{"compound": "Al(hfac)Cl2 adsorbed on Al/Cu-terminated η2-CuAl(001) (axes b < c < a)", "system": "hfac: hexafluoroacetylacetonate", "method": "detailed balance with unit sticking on rev-vdW-DF2", "remark": "this method missed its lab check on binding energies", "log10(kd/s⁻¹) for desorption at 200 °C": -14.0, "log10(kd/s⁻¹) for desorption at 300 °C": -8.3, "log10(kd/s⁻¹) for desorption at 400 °C": -4.3}
{"compound": "HCl adsorbed on Al/Cu-terminated θ-CuAl2(101)", "method": "detailed balance with unit sticking on optB88-vdW//rev-vdW-DF2", "remark": "the same calculation in rev-vdW-DF2 missed its lab check on binding energies", "log10(kd/s⁻¹) for desorption at 200 °C": 11.2, "log10(kd/s⁻¹) for desorption at 300 °C": 11.7, "log10(kd/s⁻¹) for desorption at 400 °C": 11.9}